{"formula": "2H-NbS2", "sg": "P63/mmc", "case": "+2.25% shear strain between [1-100] and [0001]", "xc": "r2SCAN+D3(BJ)", "mean density of states in a window of roughly ±0.2 eV centred on EF [states/eV per atom]": 0.888, "ΔE vs. the undeformed cell [meV atom⁻¹]": 0.482, "τ_shear [GPa]": 0.348}
{"formula": "TaNb2Mo5", "sg": "I4/mmm", "case": "-1% equibiaxial strain in (001)", "xc": "PET-OMat-S (machine-learned potential)", "lowest optical phonon frequency at Γ (imaginary shown as negative) [cm^-1]": 125.6}
{"formula": "Mo2CSi", "sg": "P63/mmc", "case": "lattice fixed to that of Ti2CSi", "xc": "r2SCAN meta-GGA", "lowest optical phonon frequency at Γ (imaginary shown as negative) [cm^-1]": 66.26}
{"formula": "MoCo", "sg": "Pmma", "xc": "MACE-MPA-0 (machine-learned potential)", "lowest optical phonon frequency at Γ (imaginary shown as negative) [cm^-1]": 62.27}
{"formula": "PdPt7Si4", "sg": "I-42m", "xc": "r2SCAN meta-GGA", "remark": "without LO-TO splitting", "highest Γ-point phonon frequency [cm^-1]": 432}
{"formula": "MnCu4In", "sg": "F-43m", "case": "uniaxial strain ∥ [110]: +3%", "xc": "PET-OMat-S (machine-learned potential)", "ΔE vs. the undeformed cell [meV atom⁻¹]": 3.877, "σ_uniaxial (tensile > 0) [GPa]": 2.844}
{"formula": "GaZn5", "sg": "P-3m1", "case": "lattice fixed to that of GaAl5", "xc": "r2SCAN meta-GGA", "theoretical energy gap [eV]": 0.00}
{"formula": "PtAs", "sg": "P-3m1", "xc": "r2SCAN meta-GGA", "mean density of states in a window of roughly ±0.2 eV centred on EF [states/eV per atom]": 0.352, "⟨vF⟩ [10⁵ m/s]": 9.334, "intraband plasma frequency ωp (isotropic average) [eV]": 6.866, "free-carrier plasma energy in the ab plane [eV]": 7.337, "bare c-axis plasma frequency ωp,c [eV]": 5.810, "orientationally averaged ρλ figure of merit [10⁻¹⁶ Ω m²]": 10.75}
{"formula": "Mg6Ir2Cu", "sg": "P-3m1", "xc": "HSEsol", "theoretical energy gap [eV]": 0.00}
{"formula": "AuCu7", "sg": "Fm-3m", "xc": "EAM (force field)", "lowest optical phonon frequency at Γ (imaginary shown as negative) [cm^-1]": 60.54}
{"formula": "ScTaAu8", "sg": "P4/m", "xc": "WC", "cell volume per atom [Å3/atom]": 17.1}
{"formula": "CsLiSnS2", "sg": "C2/m", "xc": "r2SCAN+D3(BJ)-ATM", "ε∞ (isotropic average)": 4.732, "mean long-wavelength refractive index": 2.175}